First-principles data

Task: estimate the ωB97M-V//ωB97X-D3(BJ) result for gaseous AlMe(dmp) (name: (3-dimethylaminopropyl)(methyl)aluminium) (remark: not checked against measurements).
Answer: IE_ad 4.51 eV

Task: estimate the r2SCAN with HSE06 band edges result for the Sb_S defect in zinc-blende ZnS (at the chemical-potential limit giving the lowest formation energy, Δμ(Sb) = -0.15 eV, Δμ(S) = -1.97 eV (elemental references)) (remark: the defect may not keep this charge in a larger cell; an unsure finite-size correction; not checked against measurements).
Answer: defect formation energy of the +3 charge state for EF at the valence band edge 0.82 eV